1. LiMgPtGe [F-43m], wavelength: 633, thickness: 10: PBEsol plasma energy (minimum over polarisation directions) 6.26 eV, transparency bandwidth above the lowest plasmon energy 0.00 eV, reflectance (633 nm) 22 %, plasmonic figure of merit −ε′/ε″ at 633 nm 0.00, L* 58, colour coordinate a* -4
2. cesium palladium telluride Cs₂Pd₃Te₄ [Fmmm, orthorhombic]: HSE06 calculated energy band gap 1.2 eV
3. KBiF4 [P4/mmm]: r2SCAN magnetic moment per atom 0.0 Bohr magnetons per atom
4. full-Heusler Ba₂HgSn: r2SCAN magnetic moment per atom 0.0 Bohr magnetons per atom